Simulation summary

Formula  Case  Method  Remark  Surface density of contacts between the film's O and the electrode's Si [per nm²]  Minimum d(O–Si) across the interface (film O, electrode Si) [Å]  Average O–Si contact length (O in the film, Si in the electrode) [Å]  Surface density of contacts between the film's Zr and the electrode's Si [per nm²]  Minimum d(Zr–Si) across the interface (film Zr, electrode Si) [Å]  Average Zr–Si contact length (Zr in the film, Si in the electrode) [Å]
short-circuited CoSi2(001)/Hf0.5Zr0.5O2(001)/CoSi2(001) capacitor with a ferroelectric Pca2_1 film and Si-terminated electrodes  8 cation planes thick, ordered alloy, fluorite-type CoSi2 strained to fit the film, abrupt single-domain model, polarization counted from cubic fluorite, with 1/2 O removed and 1/2 N added for each outermost cation at its top interface, polarized away from the top interface, at the interface that the polarization points toward  r2SCAN+rVV10  not checked against measurements; the electrode is strained by up to 5.1%  7.6  1.73  1.73  15.1  2.82  2.93